crystal, symmetry, system, functional, result
AlInN2, R-3m, "(11-20) surface, 6.1 Å film", DFT-PBE, specific surface energy 1.46 J/m²
chalcopyrite MgSiAs2 (110), -, 6.3 Å slab, DFT-r2SCAN, valence band maximum below the vacuum level 5.30 eV